DFT results

PBEsol on r2SCAN+rVV10 geometries gives a SrTiO3-based perovskite alloy with 1 Y on the Ti sublattice and 1 F on the O sublattice per 4 formula units (minimum-energy configuration among those sampled, fully optimized, P1 symmetry, a ≤ b ≤ c in pseudocubic notation) (remark: not checked against measurements) a mean Z*_aa(Sr) of 2.46 e, a mean strontium dynamical effective charge along the b axis of 2.57 e, a mean Born effective charge Z*_cc of Sr of 2.55 e, a mean Z*_aa(Ti) of 6.36 e, a mean titanium dynamical effective charge along the b axis of 5.39 e and a mean Born effective charge Z*_cc of Ti of 5.50 e. ωB97M-V//ωB97X-D3(BJ) predicts that the gas-phase dissociative electron attachment e⁻ + IrCp(CO)(py) → IrCp(py)⁻ (rearranged) + CO (py: pyridine) (remark: not checked against measurements) has a 0 K thermochemical threshold energy of 1.09 eV.